First-principles data

crystal	symmetry	case	method	remark	result
tetragonal Hf₃Sb₄	I4/mmm	-	hybrid DFT (HSE06)	doubtful: it includes the strain energy of another functional's geometry	formation energy from the elements -0.50 eV atom⁻¹
orthorhombic Ta₂RuCo₃Ni₂	Cmmm	-	hybrid DFT (HSE06)	-	near-Fermi-level density of states (DOS, window half-width ≈ 0.2 eV) 0.323 states/eV per atom; spin polarization near E_F -1.45 %; highest spin moment of any atom 1.730 Bohr magnetons
trigonal SiSb₄S₇	P-3m1	-	rev-vdW-DF2	-	formation energy from the elements -0.31 eV atom⁻¹
rhombohedral Mg₇CuO₈	R-3m	at p = 15 GPa	DFT (PBEsol)	-	total magnetic moment per atom 0.06 Bohr magnetons per atom
orthorhombic Nb₂Ni	Fmmm	-	DFT (r2SCAN)	-	incompressibility 191 GPa
Au2Te2Se	C2/m	-	DFT (PBEsol)	doubtful: the cells may differ in a second way, such as a distortion that only some of them made, so their differences needn't come from the stated change	formation energy from the elements -0.04 eV atom⁻¹
monoclinic Mo₂Se₃Te	Pm	-	rVV10	-	volume per atom 23.1 Å³ per atom
Nb3Zr2W3	Immm	-	DFT (PBEsol)	without LO-TO splitting	highest-frequency Γ mode without LO–TO splitting 232 1/cm
orthorhombic AgC₆F₅	Cmcm	+2.25% [001]/[100] shear strain	HSE06+D3	-	⟨d_NN⟩ 1.415 Å; shortest F–X distance (X in the first shell) 1.330 Å; maximum first-shell bond length around fluorine 1.345 Å
Ce4Pt3AuIn2	Amm2	-	DFT (PBEsol)	-	near-Fermi-level density of states (DOS, window half-width ≈ 0.2 eV) 1.963 states/eV per atom; G_VRH 38.14 GPa; E_Hill 102.0 GPa; Hill-averaged Poisson ratio 0.337; polycrystalline P-wave velocity 3.671 km/s; transverse acoustic velocity v_T in polycrystalline form 1.819 km/s
orthorhombic Sr₄As₂ClBr	Imma	-	OFR2	-	calculated band-gap energy 0.80 eV
orthorhombic MoCu₃RuNi₃	Pmm2	-	DFT (r2SCAN)	-	near-Fermi-level density of states (DOS, window half-width ≈ 0.4 eV) 1.060 states/eV per atom
rhombohedral PtC	R-3m	in the PtB lattice	r2SCAN+rVV10	-	⟨d_NN⟩ 1.925 Å; ⟨d⟩ from the C site to its 7 NNs 2.374 Å
cubic ZrCo₃	Pm-3m	-	DFT (PBEsol)	-	Debye temperature from elastic wave velocities 421.9 K
BaBi2	Fd-3m	-	hybrid DFT (HSE06)	-	calculated band-gap energy 0.00 eV
V2S5	Pmmn	-	HSE06+D3	-	calculated band-gap energy 1.34 eV
tetragonal Ta₂Co₃Al	P4/mmm	-	PET-OMat-S (machine-learned potential)	-	G_VRH 65.24 GPa; E_Hill 176.1 GPa; stiffness matrix element C11 258.3 GPa; stiffness matrix element C12 145.1 GPa; stiffness matrix element C13 170.6 GPa; stiffness matrix element C33 275.3 GPa
triclinic NaZn₂AlSe₄	P1	-	DFT (r2SCAN)	-	electron band mass 0.17 m0
monoclinic Sb₂PTe₃	Cm	uniaxial [001] strain of +1%, laterally clamped	rVV10	-	ΔE vs. the undeformed cell 0.610 meV/atom; tension-positive uniaxial stress 0.530 GPa
monoclinic C₂H₆N₄Se₂	P2₁/c	(001) biaxial strain, ε_∥ = +1.5%, ε_⊥ = 0	DFT (r2SCAN)	-	orientationally averaged effective hole mass (harmonic average) 1.427 m0
tetragonal Sc₂PdCu	P4/mmm	-	WC	-	volume per atom 17.1 Å³ per atom
Ti4ZrFe5	P4/mmm	on the lattice of Hf4ZrFe5	DFT (PBEsol)	-	total magnetic moment per atom 0.02 Bohr magnetons per atom
tetragonal TiPtO₄	P-42₁m	-	DFT (PBEsol)	-	ρ_calc 7.990 g/cm³; ⟨d_NN⟩ 1.941 Å
CoAg	R-3m	spins ferromagnetic	DFT (PBEsol)	-	near-Fermi-level density of states (DOS, window half-width ≈ 0.4 eV) 1.140 states/eV per atom; spin polarization near E_F -74.20 %; highest spin moment of any atom 1.756 Bohr magnetons